First-principles data

formula; space group; method; formation enthalpy [eV per atom]
Li₂HfSe₂S; Immm, no. 71; HSE06; -1.52
AgNS₂O₄F₂; C2, no. 5; r2SCAN; -1.06
CuUO₄; P2₁/c, no. 14; r2SCAN+U; -2.37
CrMoO₄; C2/m, no. 12; r2SCAN+U; -2.12